According to RPBE on rescaled r²SCAN geometries, a freestanding 0.7-nm-thick (10-10)-oriented thin film of hexagonal elemental ruthenium (space group P63/mmc, #194) (ordered fluorine adlayer of 8.7 atoms per nm² on top of a slab of 6 atomic layers, each face cut at a plane of ruthenium 0.78 Å above the next plane) (remark: functionals differ widely on its moments) has a density of states at the Fermi energy per conductor atom of 1.35 states/(eV atom). At the optB88-vdW//r²SCAN+rVV10 level, the reaction O-H* + AlMe2(OiPr) → O-AlMe(OiPr)* + CH4 (AlMe2(OiPr) = isopropoxodimethylaluminium) on SiOCH model surface of methylated a-SiO2 (2.8 Si-CH3/nm², 1.4 OH/nm²) (1.45 nm² surface unit cell) (remark: not checked against measurements; one patch of a glass that a learned potential made; the slab may have a lower form) shows a reaction energy from the separated reactants to the adsorbed products of -2.64 eV, a reaction energy to the fully separated products, referenced to the separated reactants of -2.42 eV and an energy of desorption of the volatile product of 0.22 eV. At the r²SCAN+rVV10 level, Ge,Ti-codoped polar orthorhombic ZrO2 (Pca2₁) with 3.12% Ge and 3.12% Ti on the cation sites (fully relaxed, single Zr30GeTiO64 SQS) shows an effective coordination number around O of 3.3 and a mean O bond length of 2.123 Å. According to binary-encounter-Bethe (BEB) theory on Hartree-Fock orbitals with an ωB97M-V threshold, gaseous NbO(NH2)2 (name: diamidooxoniobium) (remark: not checked against measurements; Hartree-Fock's electronic state may differ from DFT's) has a ⟨σ_ion v⟩ for Maxwellian electrons at kT_e = 2 eV of 4.7e-16 m³/s, a ⟨σ_ion v⟩ for Maxwellian electrons at kT_e = 3 eV of 2.8e-15 m³/s, a ⟨σ_ion v⟩ for Maxwellian electrons at kT_e = 5 eV of 1.6e-14 m³/s and a ⟨σ_ion v⟩ for Maxwellian electrons at kT_e = 10 eV of 7.6e-14 m³/s. At the r²SCAN+rVV10 level, the etch step (*Si)2(*SiH)Si(OH) + H2O(g) + H2O(g) → (*Si)2Si(OH)2 + *SiH2 + H2O(g) (H2O breaking the Si-Si dimer bond, with a second H2O as the proton's relay) on Si(100) 2×1 with both atoms of every dimer bearing one H (surface unit cell of 1.18 nm²) shows a difference in zero-point energy between the transition state and the adsorbed state (TS minus adsorbed) of -0.08 eV, a zero-point energy correction to the transition-state energy, relative to the separated reactants of 0.11 eV, a zero-point correction to the co-adsorption energy of both molecules before reaction of 0.20 eV and a ZPVE correction to ΔE_rxn (separated products relative to separated reactants) of 0.01 eV. According to LAK on r²SCAN geometries, an O atom (neighbours Ga at 1.82 Å (which has 3 O), Ga at 1.85 Å (4 O), Zn at 1.95 Å (4 O); 3.03 Å from the defect) at an O vacancy (charge +1; the missing O was bonded to 2 In and 2 Ga; nearest metals Ga at 1.9 Å, In at 2.3 Å, Ga at 2.5 Å, In at 2.8 Å and In at 3.6 Å) in amorphous 2:3:1 indium-gallium-zinc oxide (remark: a learned potential made the glass; it may ionize in a larger cell; this form is never the stable one in HSE06) has a local s spin magnetization inside the PAW sphere of 0.004 electrons and an atomic p spin population (PAW sphere) of 0.040 electrons. At the PBEsol on r²SCAN geometries level, the Si vacancy at the stacking fault on (001) in TiSi2 (space group Fddd) (with a shift of 1/4[110], axes b < a < c) (remark: not checked against measurements) shows an E_seg at the site nearest the fault plane, negative for binding of -0.039 eV and a minimum segregation energy among sites near the fault, negative if attractive of -0.066 eV. According to DD-PBE0 on r²SCAN geometries, an extra Ir atom in amorphous HfSiO4 (mean over cells' lowest sites) (remark: not checked against measurements; a learned potential made the glass) has a (3+/2+) triple donor level above the valence band of 2.78 eV, a (2+/+) double donor level above the valence band of 3.56 eV, a (+/0) donor level above the valence band of 4.34 eV and a (0/−) acceptor level above the valence band of 4.50 eV.